Calculated properties

| Formula | Space group | Method | Result |
|---|---|---|---|
| NiSi64 | R-3m, No. 166 | r2SCAN | bulk elastic modulus 98 GPa |
| LaPdAuSn | P-6m2 | r2SCAN | occupation n_5d per Au atom 9.6; barycentre of the filled part of the Au 5d band referenced to the Fermi energy -4.86 eV; occupation n_5s per Sn atom 1.4; barycentre of the filled part of the Sn 5s band referenced to the Fermi energy -7.69 eV; occupation n_5p per Sn atom 2.8; barycentre of the filled part of the Sn 5p band referenced to the Fermi energy -2.73 eV |
| Cs2Dy2US6 | C2/m | r2SCAN+rVV10 | average atomic basin volume of cesium from Bader analysis 37.4 Å³; average atomic basin volume of dysprosium from Bader analysis 15.8 Å³; average atomic basin volume of uranium from Bader analysis 19.6 Å³; average atomic basin volume of sulfur from Bader analysis 33.0 Å³ |
| MgFeP4O12 | C2/c, No. 15 | r2SCAN+U | heat of formation -2.50 eV/atom |
| C13H11BF2N2O | P-1, No. 2 | r2SCAN+rVV10 | me* (10° from [100]) 8.8 m_e |
| ZnAlPS | R3m, No. 160 | r2SCAN | elastic shear modulus 44.0 GPa; tensile modulus 112 GPa; Poisson ratio 0.27; crystal density 3.22 g cm⁻³; bulk modulus under hydrostatic loading 83.0 GPa; universal anisotropy factor AU 0.65 |
| TiCu2Si2 | I4/mmm, No. 139 | r2SCAN | ε1 at 633 nm 1.7; imaginary part of the dielectric constant at a wavelength of 633 nm 25 |
| SrCo2As2 | I4/mmm, No. 139 | r2SCAN | total magnetic moment per atom 0.00 μB per atom |
| Sc3SbPO | P21/m | r2SCAN | Fermi-level DOS projected onto Sc 3d orbitals (per eV per Sc atom) 0.64; Fermi-level DOS projected onto Sb 5s orbitals (per eV per Sb atom) 0.003; Fermi-level DOS projected onto Sb 5p orbitals (per eV per Sb atom) 0.080; Fermi-level DOS projected onto P 3p orbitals (per eV per P atom) 0.036; Fermi-level DOS projected onto O 2p orbitals (per eV per O atom) 0.036 |
| Li3VO4·8H2O | P1 | r2SCAN+rVV10 | elastic stiffness constant C24 1.8 GPa; elastic stiffness constant C25 0.2 GPa; elastic stiffness constant C26 0.9 GPa; elastic stiffness constant C34 1.8 GPa; elastic stiffness constant C35 -0.1 GPa; elastic stiffness constant C36 0.2 GPa |
| HfZrCoSi2 | C2/m | r2SCAN | size of the spin moment per cobalt atom with spin-orbit interaction included 0.84 μB |
| Ni2(SeO3)(SeO4) | Cm, No. 8 | HSE06 | maximum magnitude of the atomic-sphere moment μ(Ni) 1.71 μB |
| Ce3Pb5Sn2 | Cmmm, No. 65 | r2SCAN | average atomic basin volume of cerium from Bader analysis 23.6 Å³; average atomic basin volume of lead from Bader analysis 31.1 Å³; average atomic basin volume of tin from Bader analysis 33.9 Å³ |
| Pb2Cu7(AsO4)6 | P-1 | r2SCAN | elastic stiffness constant C45 -4.0 GPa; elastic stiffness constant C46 2.2 GPa; elastic stiffness constant C56 -2.3 GPa |
| CrMnRh4Ga2 | P4/mmm, No. 123 | r2SCAN | Fermi-level density of states 0.38 per eV per atom |
| LaFeNi4 | P-6m2, No. 187 | r2SCAN | total magnetic moment per atom 0.71 μB per atom |
| PaTcO5 | C2/c, No. 15 | r2SCAN | Fermi-level DOS projected onto Pa 6d orbitals (per eV per Pa atom) 0.059; Fermi-level DOS projected onto Pa 5f orbitals (per eV per Pa atom) 0.13; Fermi-level DOS projected onto Tc 4d orbitals (per eV per Tc atom) 1.05; Fermi-level DOS projected onto O 2p orbitals (per eV per O atom) 0.15 |
| CsMnSbSe3 | Cmc21 | r2SCAN+rVV10 | volume 30.6 Å³ per atom |
| Ag2Au7 | P-31m, No. 162 | r2SCAN | elastic shear modulus 22.9 GPa; tensile modulus 65.3 GPa; Poisson ratio 0.42; crystal density 16.9 g cm⁻³; bulk modulus under hydrostatic loading 143 GPa; universal anisotropy factor AU 1.1 |
| HfZrSi | Ima2, No. 46 | r2SCAN | Fermi-level DOS projected onto Hf 5d orbitals (per eV per Hf atom) 0.50; Fermi-level DOS projected onto Zr 4d orbitals (per eV per Zr atom) 0.53; Fermi-level DOS projected onto Si 3p orbitals (per eV per Si atom) 0.089 |
| Sc5InGa4 | P4/mmm | r2SCAN | electric field gradient (EFG) Vzz at indium nuclei -3.23 ×10²¹ V/m²; (Vxx − Vyy)/Vzz at the In site 0.00; unsigned quadrupole coupling constant (QCC) of In 60.2 MHz; highest NQR transition frequency for In 10.0 MHz |
| Al4Pu4O11 | Pm, No. 6 | r2SCAN | calculated smallest direct band-gap energy Eg,dir 0.24 eV; calculated E_gap with SO coupling 0.13 eV |
| Mo2Rh5Pt2 | C2/m, No. 12 | r2SCAN | plasma frequency ωp 3.79 eV; RMS Fermi velocity 3.03 ×10⁵ m/s; electrical resistivity times electron MFP 11.3 ×10⁻¹⁶ Ω m²; smallest intraband plasma frequency 3.28 eV; ωp,max 4.20 eV; best-axis ρλ 9.15 ×10⁻¹⁶ Ω m² |
| KTl2CeCl6 | P2_1/c, No. 14 | r2SCAN+U | density-of-states mass of conduction electrons 34 m_e; CB effective density of states at 300 K 4.9e+21 cm⁻³; energy offset of the next same-spin conduction band 0.00 eV; opposite-spin CB edge relative to the overall CB minimum 0.82 eV; density of states effective mass of holes 22 m_e; NV (300 K) 2.7e+21 cm⁻³ |
| ordered Ni3Ga1.5Al0.5 | P2_1/m, No. 11 | r2SCAN | Fermi-level density of states 0.58 per eV per atom |
| YSbO2S | P2_1/m, No. 11 | r2SCAN | volume 17.9 Å³ per atom |
| PtIn6Ge2 | P-62m | r2SCAN | Fermi-level DOS including spin-orbit effects 0.40 per eV per atom |
| Sr2ErCu2GaO7 | Ima2 | r2SCAN | elastic shear modulus 63.9 GPa; tensile modulus 163 GPa; Poisson ratio 0.27; crystal density 6.49 g cm⁻³; bulk modulus under hydrostatic loading 118 GPa; universal anisotropy factor AU 0.29 |
| FeP2O7 | P2_1/m, No. 11 | r2SCAN+U | Fermi-level DOS projected onto Fe 3d orbitals (per eV per Fe atom) 0.074; Fermi-level DOS projected onto P 3p orbitals (per eV per P atom) 0.006; Fermi-level DOS projected onto O 2p orbitals (per eV per O atom) 0.52 |
| K2GaCl4F | P4/mmm, No. 123 | HSE06 | calculated smallest direct band-gap energy Eg,dir 4.95 eV; calculated E_gap with SO coupling 4.81 eV |
| Rh3Pt7 | C2/m, No. 12 | r2SCAN | average atomic basin volume of rhodium from Bader analysis 13.4 Å³; average atomic basin volume of platinum from Bader analysis 15.6 Å³ |
| SrScCmO4 | Cmc2_1, No. 36 | r2SCAN | a-axis electron effective mass 0.87 m_e; electron effective mass me* along the c direction 1.1 m_e; conduction-band effective mass along b 1.7 m_e |